With r²SCAN+rVV10 shifted to the HSE06 gap, we obtain for KNaYCl₅ (C2/c, #15) a threshold energy for direct absorption of 1 per micrometer of 6.38 eV, a theoretical onset–gap separation (E_onset − E_gap) of 0.15 eV, a threshold energy for direct absorption of 10 per micrometer of 6.58 eV, a direct-transition absorption coefficient α(589 nm) of 0.00 per μm and a theoretical maximum power conversion efficiency of a 0.5 μm thick solar cell from direct absorption of 0.0 %.